Formula, Theory, Remark, Internal Mo-O bond length of the adsorbate [angstrom]
MoHOCl2_ads on molybdenum (110), rev-vdW-DF2, "a pose with a barely broken bond is lower; some starts fell apart, so it may be short-lived", 2.15
MoOBr3 on Si-terminated hexagonal MoSi2(10-11), rev-vdW-DF2, "the surface itself rearranges; some starts fell apart, so it may be short-lived", 2.02